a free-standing (101) film of 8 cation layers cut from polar orthorhombic (Pca21) Hf0.5Zr0.5O2, polar axis c, Hf and Zr in alternate planes, with 2 × (OH⁻ added on the positive face and H⁺ added on the negative face) per 37 Å² cell by PBEsol on r2SCAN+rVV10 geometries (remark: not checked against measurements; includes the effect of the field from its faces' net charge; it may have no barrier to the lower form; only metastable) -> slab energy in excess of the bulk crystal and free H2O at 0 K, divided by the total area of both surfaces 1.067 J/m², E_rel w.r.t. monoclinic P21/c bulk and H2O(g) at 0 K 361.7 meV per cation, reaction energy ΔE per +/− charge pair deposited on the surfaces of the adsorbate-free slab, with H2O as reactant (negative if downhill) -1.756 eV
a free-standing (101) film of 8 cation layers cut from polar orthorhombic (Pca21) HfO2, polar axis c, at -1.5% biaxial strain, bare, faces named by its polarization as cut by HSE06 on r2SCAN+rVV10 geometries (remark: not checked against measurements; the film left that phase as it relaxed, and what it became depends on the search) -> (E_slab − N·E_bulk)/(2A), with E_bulk at the same strain as the slab 1.778 J/m², energy difference ΔE relative to the undeformed monoclinic (P21/c) bulk crystal 584.8 meV per cation, E_vac at the face with positive polarisation charge referenced to E_vac at the face with negative polarisation charge 0.00 eV
free-standing (001) slab of tetragonal (P42/nmc) ZrO2 with 6 cation layers, Miller indices referred to a 3.6 × 3.6 × 5.2 Å cell, 3 H2O adsorbed per 26 Å² surface cell on each side by one-shot HSE06 on r2SCAN+rVV10 orbitals and geometries (remark: not checked against measurements; the film left that phase as it relaxed, and what it became depends on the search) -> slab energy in excess of the bulk crystal and free H2O at 0 K, divided by the total area of both surfaces -0.427 J/m², E_rel w.r.t. monoclinic P21/c bulk and H2O(g) at 0 K -18.2 meV per cation